DFT results

| Compound | Space group | System | Method | Distance between Pt and its nearest neighbor B in the +2 charge state [Å] | Distance between Pt and its nearest neighbor B in the +1 charge state [Å] | Distance between Pt and its nearest neighbor B in the 0 charge state [Å] | Distance between Pt and its nearest neighbor B in the -2 charge state [Å] |
|---|---|---|---|---|---|---|---|
| monoclinic B₄C | Cm | platinum interstitial | DD-RSH-CAM | 1.97 | 1.96 | 2.01 | 1.99 |